Calculated properties

Within rev-vdW-DF2, Ti(CH<sub>3</sub>)Br<sub>3</sub>* + H* → TiBr<sub>3</sub>* + CH<sub>4</sub>* on Al-terminated Al<sub>3</sub>Ti(110) is found to have a Ti-C separation at the saddle point for the dissociating bond of 2.30 Å, a C-H bond length in the transition state (forming bond) of 1.54 Å, an imaginary frequency of the transition state (magnitude, rigid slab) of 846 cm-1, a Bader charge on the adsorbate in the transition state (net) of -1.52 e and a change in forward activation energy on including zero-point energy of -0.01 eV.

Within r2SCAN+rVV10, (cyclopentadienyl)tris(dimethylamido)hafnium adsorbed on a full inhibitor layer of pyrrole (bound by pyrrole + OH* → C4H4N* + H2O; 3.3 per nm²) on amorphous HfO<sub>2</sub> surface with an OH density of 6.7 nm⁻² (1.19 nm² cell) (remark: not checked against measurements; one patch of a glass that a learned potential made) is found to have an energy of molecular adsorption, with negative values meaning bound of -1.01 eV.

NH<sub>2</sub>(a) → NH(a) + H(a) on the (110) face of CsCl-prototype RuSi terminated by both Ru and Si was studied in rev-vdW-DF2 (remark: this method missed its lab check), where its reaction barrier measured from the adsorbed reactant equals 0.98 eV.

Within DFT-PBEsol, the band of the umbrella of CH3 bonded to C (mixed with the wag of CH2 bonded to C and N; 4 modes per cell) at the reacting site after the step N-H* + Hf(NEtMe)4 → N-Hf(NEtMe)3* + HNEtMe on β-Si3N4(0001) with 6.0 NH2 and 6.0 NH per nm² (1.5 nm² cell) (remark: such values missed their lab check in r2SCAN+rVV10; the product may have lower forms) is found to have a mean harmonic wavenumber weighted by IR intensity of 1318 cm-1.